When SrIrSn in C2/m, monoclinic is calculated with r2SCAN, the interband contribution to ε$_2$ at 0.5 eV is 27, the interband contribution to ε$_2$ at 0.75 eV is 25, the interband contribution to ε$_2$ at 1 eV is 26, the interband contribution to ε$_2$ at 1.25 eV is 18, the interband contribution to ε$_2$ at 1.5 eV is 17 and the interband contribution to ε$_2$ at 2 eV is 17.
We ran r2SCAN on RuS$_3$O$_9$ in Cc, monoclinic and found that its energy above hull (E$_{hull}$) is 45 meV/atom, its cohesive energy E$_c$ is 4.22 eV atom⁻¹ and its mass density is 3.20 g/cc.
We ran r²SCAN shifted to the HSE06 gap on HfTiIr$_2$Sb$_2$ in Pm, monoclinic and found that its calculated absorption onset energy minus bandgap is 0.62 eV, its direct-transition absorption onset at α = 10 × 10⁴ cm⁻¹ is 2.63 eV, its absorption coefficient at 589 nm from direct transitions is 0.034 per μm and its ideal solar cell efficiency η (thickness L = 0.5 μm, direct absorption) is 11.7 %.
We ran HSE06 on Sr$_2$CrZrO$_6$ in I4/m, tetragonal and found that its calculated direct gap E$_g$^dir is 1.95 eV.
When PaOSeCl in R3m, rhombohedral is calculated with r²SCAN+rVV10 shifted to the HSE06 gap, the calculated absorption onset energy minus bandgap is 0.25 eV, the direct-transition absorption onset at α = 10 × 10⁴ cm⁻¹ is 2.47 eV, the absorption coefficient at 589 nm from direct transitions is 0.00 per μm and the ideal solar cell efficiency η (thickness L = 0.5 μm, direct absorption) is 12.4 %.
When trigonal PbMgCr₂O₈ in P3̄m1, trigonal is calculated with r2SCAN, the per-atom electron population of the occupied Pb(6s) states is 1.9, the barycentre of the filled part of the Pb 6s band referenced to the valence band edge E$_v$ is -5.18 eV, the per-atom electron population of the occupied Pb(6p) states is 0.7, the barycentre of the filled part of the Pb 6p band referenced to the valence band edge E$_v$ is -3.33 eV, the per-atom electron population of the occupied Cr(3d) states is 3.9 and the barycentre of the filled part of the Cr 3d band referenced to the valence band edge E$_v$ is -3.76 eV.
We ran HSE06 on Cu2OF2 in Ibam and found that its calculated direct gap E$_g$^dir is 2.65 eV.
When PrRhIn in P-62m, hexagonal is calculated with r2SCAN, the per-atom electron population of the occupied Pr(5d) states is 2.2, the E$_F$-referenced center of mass of the occupied Pr 5d partial DOS is -2.20 eV, the per-atom electron population of the occupied Rh(4d) states is 8.4, the E$_F$-referenced center of mass of the occupied Rh 4d partial DOS is -2.08 eV, the per-atom electron population of the occupied In(5s) states is 1.1 and the E$_F$-referenced center of mass of the occupied In 5s partial DOS is -5.77 eV.
We ran HSE06 on Co2PdPt in P4/nmm and found that its calculated band gap is 0.00 eV.
When C14H6BiClN2O4 in P-1 is calculated with r²SCAN+rVV10, the average volume per atom is 11.1 A^3/atom.
We ran r2SCAN on YNi$_9$Zn$_2$ in R-3m, rhombohedral and found that its spontaneous magnetization is 0.28 T and its electron spin polarisation at ε$_F$ is -55 %.
When Rb3Pr2PmO6 in C2/m is calculated with r²SCAN shifted to the HSE06 gap, the static refractive index n(0) is 1.86, the high-frequency dielectric constant is 3.45, the index of refraction n for 589 nm light is 1.89, the long-wavelength birefringence is 0.083, the optical birefringence at 589 nm is 0.090 and the Abbe's number is 35.
We ran r2SCAN on Sc$_2$RhGa$_8$ in P4/mmm, tetragonal and found that its stiffness matrix element C$_{11}$ is 170 GPa, its stiffness matrix element C$_{12}$ is 42.1 GPa, its stiffness matrix element C$_{13}$ is 64.9 GPa, its stiffness matrix element C$_{33}$ is 174 GPa, its stiffness matrix element C$_{44}$ is 46.1 GPa and its stiffness matrix element C$_{66}$ is 33.6 GPa.
We ran r²SCAN+rVV10 shifted to the HSE06 gap on NaYGe2Br8 in P-1 and found that its static refractive index n(0) is 2.10, its high-frequency dielectric constant is 4.41, its index of refraction n for 589 nm light is 2.20, its long-wavelength birefringence is 0.095, its optical birefringence at 589 nm is 0.137 and its Abbe's number is 14.
When LiPtCl$_4$ in C2/c, monoclinic is calculated with r²SCAN+rVV10, the hole effective mass along the b axis is 4.6 mₑ and the hole mass 6° off the ab-plane normal is 22 mₑ.
When Sc$_4$Pd$_5$Pt in C2/m, monoclinic is calculated with r2SCAN, the bare plasma frequency ω$_{pl}$ is 3.80 eV, the r.m.s. Fermi speed is 4.35 ×10⁵ m/s, the ρλ is 16.1 ×10⁻¹⁶ Ω m², the ħω_p,min is 3.29 eV, the maximum plasma frequency is 4.08 eV and the ρ × λ (best axis) is 14.3 ×10⁻¹⁶ Ω m².